Task: estimate the r2SCAN with HSE06 band edges result for F in an interstitial position in orthorhombic Si₂CN₄ [Aea2] (remark: a lower state may be missing; the guest may have taken a host atom's site).
Answer: zero-phonon line for electron capture in charge state 0 4.20 eV, relaxation energy for electron capture in charge state 0 1.34 eV and spectral width of the emission at room temperature (e⁻ capture, initial q = 0) 0.79 eV

Q: What does r2SCAN+rVV10//rev-vdW-DF2 give for the reaction HCOO* → HCO* + O* on Ir(211) (remark: not checked against measurements)?
A: The reaction energy relative to isolated adsorbed species, without coadsorbate interactions is 0.02 eV.

Task: estimate the r2SCAN+rVV10 result for a parallel bilayer of MoSe2 with its upper layer shifted 1/6 of the cell's long diagonal from AbA AbA stacking (at -4% biaxial strain, sites lettered from the bottom, anions in capitals, AbA BcB is at 1/3) (remark: not checked against measurements).
Answer: stacking energy relative to AbA BcB 37.52 meV per unit cell, interlayer spacing d (between the facing atomic planes) 3.635 Å and out-of-plane potential difference (top minus bottom, in vacuum) -5.8 mV

Task: estimate the scalar-relativistic Hartree-Fock result for a free pair of neutral carbon and molybdenum atoms (lowest-energy electronic solution found, vs. two non-interacting atoms) (remark: not checked against measurements).
Answer: interaction energy at a separation of 0.125 Å 11578.0 eV, interaction energy at a separation of 0.15 Å 8365.7 eV, interaction energy at a separation of 0.2 Å 4913.5 eV, interaction energy at a separation of 0.25 Å 3173.8 eV, interaction energy at a separation of 0.3 Å 2103.3 eV and interaction energy at a separation of 0.35 Å 1434.0 eV

Task: estimate the rev-vdW-DF2 result for MoO((CH₃)₃CN)* on Mo(111).
Answer: shortest bond from adsorbate Mo to surface Mo 2.46 Å, d(N_ads–Mo_surf), shortest 2.10 Å, d(O_ads–Mo_surf), shortest 2.05 Å, internal C-C bond length of the adsorbate 1.54 Å, Mo-N bond length of the adsorbed species 2.03 Å and C-N bond length of the adsorbed species 1.48 Å

Q: What does PBEsol ΔSCF on r2SCAN+rVV10 geometries give for a Si atom (bonded to C and 3 Cl, and to O of the surface) of intact adsorbed Si(nPr)Cl3 on hydroxylated m-HfO₂(1̄11) slab with 2.3 singly coordinated and 2.3 bridge-bonded OH groups per nm² of surface (adsorbed at an areal density of 0.76/nm²) (remark: its lab check passed, but had no case like this; at best metastable, as a reacted form is lower)?
A: The Si 2p3/2 binding energy (referenced to the vacuum level of the adsorbate-free surface, calibrated to one measured line) is 107.79 eV.

Task: estimate the DFT-LDA result for t-Hf₀.₅Zr₀.₅O₂:Ga (P42/nmc) with 6.25% Ga on the cation sublattice and 1.56% charge-compensating V_O on the O sublattice (Hf₁₅Zr₁₅Ga₂O₆₃ SQS supercell, one configuration, matched to the polar phase's (111) plane at -3% biaxial strain, own lowest-energy orientation) (remark: the same calculation in r2SCAN+rVV10 missed its lab check; the tetragonal cell is distorted, and is tetragonal only on average).
Answer: mean static dielectric constant at fixed strain 27.5, strain-clamped static relative permittivity normal to the film, c axis at about 55° to the normal 31.1, lowest principal clamped static permittivity ε^S 17.3, intermediate principal low-frequency dielectric constant at constant strain, ionic plus electronic 27.4 and largest principal static εr at constant strain 37.9

Task: estimate the HSE06-D3//r2SCAN+rVV10 result for hexafluorobutadiene adsorbed on Ge(100)-(2×1), with one H on each dimer atom (not dissociated, surface concentration 0.78E14 cm-2) (remark: not checked against measurements; at best metastable, as a reacted form is lower in r2SCAN+rVV10).
Answer: ΔE_ads (negative means binding) -0.32 eV